Simulation summary

clean (110) facet of W, reaction Mo(PhEt)2 → C16H19Mo* + H* (by C-H scission; Mo(PhEt)2 = bis(ethylbenzene)molybdenum) at a full inhibitor layer of aniline (bound by aniline → C6H6N* + ½ H2; 2.7 per nm²), less one molecule per cell,, 1.48 nm² surface unit cell, gas-phase pressure of 10 Pa by transition-state theory on r2SCAN+rVV10 (remark: not checked against measurements; a structure isn't fully relaxed; assumes that the H is carried off; crowded by its periodic images; with estimated vibrations) => log10 of the net rate per site in s⁻¹ at 150 °C, for this reaction in the absence of competing ones 4.2, log10 of the net rate per site in s⁻¹ at 250 °C, for this reaction in the absence of competing ones 4.1, log10 of the net rate per site in s⁻¹ at 350 °C, for this reaction in the absence of competing ones 4.1
clean TiN(100), reaction MoO2Cl2 → MoO2Cl* + Cl* at a full inhibitor layer of methanesulfonic acid (bound by MeSO3H → CH3SO3* + ½ H2; 5.6 per nm²), 1.78 nm² surface unit cell, gas-phase pressure of 10 Pa by transition-state theory on rev-vdW-DF2//r2SCAN+rVV10 (remark: not checked against measurements; from a constrained structure, not a true saddle; its electronic state is in doubt; the final products' energy is unknown; with estimated vibrations) => log10 of the net rate per site in s⁻¹ at 250 °C, for this reaction in the absence of competing ones -48.1, log10 of the net rate per site in s⁻¹ at 400 °C, for this reaction in the absence of competing ones -37.8, log10 of the net rate per site in s⁻¹ at 550 °C, for this reaction in the absence of competing ones -31.3
amorphous HfO2 with 6.7 OH per nm², reaction [CHO2]* + Hf(NMe2)4 → NMe2* + [CHO2]Hf(NMe2)3* (Hf(NMe2)4 = tetrakis(dimethylamido)hafnium) at a full inhibitor layer of HCOOH (bound by HCOOH + OH* → CHO2* + H2O; 6.7 per nm²), less one molecule per cell,, 1.19 nm² cell, gas at 10 Pa by transition-state theory on rev-vdW-DF2//r2SCAN+rVV10 (remark: not checked against measurements; from a constrained structure, not a true saddle; one patch of a glass that a learned potential made; the product can fall back, so it assumes a further step that takes 1 s; with estimated vibrations) => log10 of the net rate per site in s⁻¹ at 250 °C, for this reaction in the absence of competing ones -8.1, log10 of the net rate per site in s⁻¹ at 350 °C, for this reaction in the absence of competing ones -10.2